{"formula": "NiSi (MnP-type), (011) twin boundary, P on Ni site", "case": "Ni substitutional site, 2.7 Å off the boundary plane, 1 solute/0.66 nm²", "xc": "r2SCAN meta-GGA", "remark": "not checked against measurements", "segregation energy from a substitutional site in bulk NiSi (negative if bound) [eV]": -0.43}